| Compound | Symmetry | Functional | Mean imaginary part of the interband dielectric function from 800 to 2500 nm |
|---|---|---|---|
| LiYb$_{3}$Cd$_{2}$ | P$\bar{3}$m1 | DFT (r2SCAN) | 35 |
| ScMg2Au | F-43m | DFT (r2SCAN) | 33 |
| ScZrTi | P-6m2 | DFT (r2SCAN) | 33 |
| La$_{2}$ScIr$_{4}$Ge$_{3}$ | P$\bar{4}$m2 | DFT (r2SCAN) | 25 |